Calculated properties

Compound & Theory & Remark & Length of the breaking Si-I bond in the transition state [Å] & Magnitude of the imaginary frequency at the transition state in the rigid-slab approximation [1/cm] & Transition-state net Bader charge of the adsorbate [e] & Zero-point energy correction to the forward activation energy [eV] \\
\hline
surface reaction SiF$_{3}$I(a) → SiF$_{3}$(a) + I(a) on the Si termination of HfSi(210) (unit cell axes b < c < a) & rev-vdW-DF2 & - & 2.52 & 73 & -0.27 & -0.02 \\
dissociation of adsorbed SiI$_{4}$ into adsorbed SiI$_{3}$ and adsorbed I on the Si-terminated (021) surface of ZrSi$_{2}$ (c < a < b setting) & rev-vdW-DF2 & it probably has a faster way to split & 3.29 & 39 & -0.69 & -0.01 \\